First-principles data

DD-RSH-CAM, as a correction to r2SCAN gives the (110) surface plane of K$_{4}$BaTeBr$_{4}$ in I4/m (remark: about 0.3 eV more on a face of like energy) an ionisation energy of the most stable surface (DD-RSH-CAM) of 5.02 eV and a depth of the DD-RSH-CAM conduction band minimum below the vacuum level of 0.46 eV.